Formula; Space group; Method; Result
Hf₈C₃As₂N₃; P3̄m1; PET-MAD-S 1.6 (machine-learned potential); "polycrystalline shear modulus in the Voigt-Reuss-Hill approximation 143.0 GPa; E_VRH 345.4 GPa; single-crystal elastic constant C11 363.0 GPa; single-crystal elastic constant C12 104.9 GPa; single-crystal elastic constant C13 119.5 GPa; single-crystal elastic constant C33 361.5 GPa"
VFe₂C; Pna2₁; SevenNet-0 (machine-learned potential); "polycrystalline shear modulus in the Voigt-Reuss-Hill approximation 65.23 GPa; E_VRH 175.7 GPa; maximum phonon frequency at Γ (simulation cell) 541.1 1/cm; E_mix (ref. V₃C and Fe₃C, both Pnma) -57.78 meV per atom; polycrystalline Poisson's ratio ν (Hill average) 0.346; longitudinal acoustic velocity (polycrystalline average) 6.179 km/s"
Zr4IrPt3Ga2Al2; Imm2; PET-OMAD-S (machine-learned potential); "polycrystalline shear modulus in the Voigt-Reuss-Hill approximation 42.00 GPa; E_VRH 114.5 GPa; maximum phonon frequency at Γ (simulation cell) 347.5 1/cm; polycrystalline Poisson's ratio ν (Hill average) 0.363; longitudinal acoustic velocity (polycrystalline average) 4.211 km/s; polycrystalline shear wave velocity 1.952 km/s"
HgInTeI; P3m1; rVV10; "polycrystalline shear modulus in the Voigt-Reuss-Hill approximation 10.29 GPa; E_VRH 26.81 GPa; single-crystal elastic constant C11 40.84 GPa; single-crystal elastic constant C12 13.07 GPa; single-crystal elastic constant C13 16.15 GPa; single-crystal elastic constant C33 32.17 GPa"
Hf₂Ta₃V₂C₇; R3m; PET-OMat-S (machine-learned potential); "polycrystalline shear modulus in the Voigt-Reuss-Hill approximation 185.1 GPa; E_VRH 452.8 GPa; single-crystal elastic constant C11 507.6 GPa; single-crystal elastic constant C12 145.4 GPa; single-crystal elastic constant C13 166.6 GPa; single-crystal elastic constant C33 482.5 GPa"
Ni₆CoCu₂In₆; R3̄; PET-OMat-S (machine-learned potential); "polycrystalline shear modulus in the Voigt-Reuss-Hill approximation 33.46 GPa; E_VRH 90.83 GPa; maximum phonon frequency at Γ (simulation cell) 235.1 1/cm; E_mix (ref. Ni₂CuIn₂ and Ni₂CoIn₂, both P3̄m1) -1.677 meV per atom; polycrystalline Poisson's ratio ν (Hill average) 0.357; longitudinal acoustic velocity (polycrystalline average) 4.236 km/s"
Cu2ZrSSeTe; C2/m; GGA-PBEsol; "polycrystalline shear modulus in the Voigt-Reuss-Hill approximation 19.74 GPa; E_VRH 51.67 GPa; polycrystalline Poisson's ratio ν (Hill average) 0.309; longitudinal acoustic velocity (polycrystalline average) 3.523 km/s; polycrystalline shear wave velocity 1.852 km/s; Debye temperature from elastic wave velocities 220.1 K"
FeCoNi₆B₄; Amm2; PET-OMat-S (machine-learned potential); "polycrystalline shear modulus in the Voigt-Reuss-Hill approximation 99.05 GPa; E_VRH 262.2 GPa; maximum phonon frequency at Γ (simulation cell) 538.3 1/cm; E_mix (ref. CoNi₃B₂ and FeNi₃B₂, both Fmm2) -0.339 meV per atom; polycrystalline Poisson's ratio ν (Hill average) 0.324; longitudinal acoustic velocity (polycrystalline average) 6.863 km/s"
Y₃PdIn₂Al₃; P6̄2m; PET-OMat-S (machine-learned potential); "polycrystalline shear modulus in the Voigt-Reuss-Hill approximation 49.66 GPa; E_VRH 121.8 GPa; single-crystal elastic constant C11 124.9 GPa; single-crystal elastic constant C12 42.10 GPa; single-crystal elastic constant C13 49.66 GPa; single-crystal elastic constant C33 135.2 GPa"
CaMg₂Al₂N₄; Cm; PET-OMat-S (machine-learned potential); "polycrystalline shear modulus in the Voigt-Reuss-Hill approximation 79.19 GPa; E_VRH 196.3 GPa; polycrystalline Poisson's ratio ν (Hill average) 0.240"
LaYSc8Ni10; I4/mmm; MACE-MPA-0 (machine-learned potential); "polycrystalline shear modulus in the Voigt-Reuss-Hill approximation 37.90 GPa; E_VRH 100.9 GPa; maximum phonon frequency at Γ (simulation cell) 233.7 1/cm; E_mix (ref. YSc₄Ni₅ and LaSc₄Ni₅, both P4/mmm) 5.744 meV per atom; polycrystalline Poisson's ratio ν (Hill average) 0.331; longitudinal acoustic velocity (polycrystalline average) 5.098 km/s"
ordered Al₀.₆₂₅In₀.₁₂₅Ga₀.₂₅Te₀.₅Se₀.₅; Pm; PET-MAD-S 1.6+D3(BJ) (machine-learned potential); "polycrystalline shear modulus in the Voigt-Reuss-Hill approximation 16.76 GPa; E_VRH 41.66 GPa; maximum phonon frequency at Γ (simulation cell) 434.6 1/cm; E_mix (ref. In₃GaTe₂Se₂ and Al₃GaTe₂Se₂, both R3m) 0.683 meV per atom; polycrystalline Poisson's ratio ν (Hill average) 0.242"
ordered Cs₀.₅Rb₁.₅Te₀.₅S₀.₅Se₂; Cm; MACE-MPA-0 (machine-learned potential); "polycrystalline shear modulus in the Voigt-Reuss-Hill approximation 6.26 GPa; E_VRH 16.17 GPa; maximum phonon frequency at Γ (simulation cell) 324.5 1/cm; E_mix (ref. Rb₄TeSSe₄ and Cs₄TeSSe₄, both Cm) -0.034 meV per atom; polycrystalline Poisson's ratio ν (Hill average) 0.292; longitudinal acoustic velocity (polycrystalline average) 2.383 km/s"
ordered Al₀.₅In₀.₅P₀.₂₅As₀.₂₅Sb₀.₅; Amm2; GGA-PBEsol; "polycrystalline shear modulus in the Voigt-Reuss-Hill approximation 28.43 GPa; E_VRH 73.16 GPa; maximum phonon frequency at Γ (simulation cell) 358.2 1/cm; E_mix (ref. Al₄PAsSb₂ and In₄PAsSb₂, both Amm2) 7.830 meV per atom; polycrystalline Poisson's ratio ν (Hill average) 0.287; theoretical Vickers hardness (Hv, empirical model) 4.293 GPa"
ZnGe2O5; C2/c; rigid-ion Morse (force field); "polycrystalline shear modulus in the Voigt-Reuss-Hill approximation 65.10 GPa; E_VRH 173.2 GPa; maximum phonon frequency at Γ (simulation cell) 954.4 1/cm; polycrystalline Poisson's ratio ν (Hill average) 0.331; longitudinal acoustic velocity (polycrystalline average) 6.928 km/s; polycrystalline shear wave velocity 3.486 km/s"
Rh5Pt3; P4/mmm; PET-OMAD-S (machine-learned potential); "polycrystalline shear modulus in the Voigt-Reuss-Hill approximation 139.9 GPa; E_VRH 361.7 GPa; single-crystal elastic constant C11 496.8 GPa; single-crystal elastic constant C12 161.4 GPa; single-crystal elastic constant C13 216.4 GPa; single-crystal elastic constant C33 429.3 GPa"
CrFePd₅Pt; Amm2; MACE-MPA-0 (machine-learned potential); "polycrystalline shear modulus in the Voigt-Reuss-Hill approximation 79.38 GPa; E_VRH 206.9 GPa; maximum phonon frequency at Γ (simulation cell) 206.9 1/cm; E_mix (ref. CrFePt₆ and CrFePd₆, both P4/mmm) -9.038 meV per atom; polycrystalline Poisson's ratio ν (Hill average) 0.303; longitudinal acoustic velocity (polycrystalline average) 4.929 km/s"
Ca₅MgS₆; C2/m; SevenNet-l3i5 (machine-learned potential); "polycrystalline shear modulus in the Voigt-Reuss-Hill approximation 34.46 GPa; E_VRH 86.27 GPa; polycrystalline Poisson's ratio ν (Hill average) 0.252; longitudinal acoustic velocity (polycrystalline average) 6.360 km/s; polycrystalline shear wave velocity 3.663 km/s; Debye temperature from elastic wave velocities 429.1 K"
Pd3Ni4; R3m; MEAM (force field); "polycrystalline shear modulus in the Voigt-Reuss-Hill approximation 66.52 GPa; E_VRH 178.5 GPa; single-crystal elastic constant C11 305.3 GPa; single-crystal elastic constant C12 147.9 GPa; single-crystal elastic constant C13 121.1 GPa; single-crystal elastic constant C33 300.3 GPa"
Fe2Co; P-3m1; PET-OMat-S (machine-learned potential); "polycrystalline shear modulus in the Voigt-Reuss-Hill approximation 86.94 GPa; E_VRH 223.2 GPa; single-crystal elastic constant C11 305.2 GPa; single-crystal elastic constant C12 112.5 GPa; single-crystal elastic constant C13 99.31 GPa; single-crystal elastic constant C33 314.3 GPa"
ordered LaAl₀.₂₅Ga₀.₇₅O₃; P1̄; GGA-PBEsol; "polycrystalline shear modulus in the Voigt-Reuss-Hill approximation 88.54 GPa; E_VRH 227.3 GPa; maximum phonon frequency at Γ (simulation cell) 705.2 1/cm; E_mix (ref. LaGaO₃ and LaAlO₃, both Pnma) 5.001 meV per atom; polycrystalline Poisson's ratio ν (Hill average) 0.283; longitudinal acoustic velocity (polycrystalline average) 6.420 km/s"
Ti5Si3O; P63/mcm; MACE-MPA-0 (machine-learned potential); "polycrystalline shear modulus in the Voigt-Reuss-Hill approximation 86.90 GPa; E_VRH 223.3 GPa; single-crystal elastic constant C11 329.6 GPa; single-crystal elastic constant C12 125.0 GPa; single-crystal elastic constant C13 102.2 GPa; single-crystal elastic constant C33 255.2 GPa"
ordered TiMnCoSn₀.₇₅Ge₀.₂₅; P4̄3m; GGA-PBEsol; "polycrystalline shear modulus in the Voigt-Reuss-Hill approximation 106.6 GPa; E_VRH 272.1 GPa; maximum phonon frequency at Γ (simulation cell) 310.3 1/cm; E_mix (ref. TiMnCoGe and TiMnCoSn, both F4̄3m) 11.73 meV per atom; polycrystalline Poisson's ratio ν (Hill average) 0.276; longitudinal acoustic velocity (polycrystalline average) 6.349 km/s"
ordered Ta₀.₂Nb₀.₈Ru; P4/m; PET-OMAD-S (machine-learned potential); "polycrystalline shear modulus in the Voigt-Reuss-Hill approximation 53.27 GPa; E_VRH 148.8 GPa; single-crystal elastic constant C11 310.5 GPa; single-crystal elastic constant C12 230.8 GPa; single-crystal elastic constant C13 179.5 GPa; single-crystal elastic constant C33 360.7 GPa"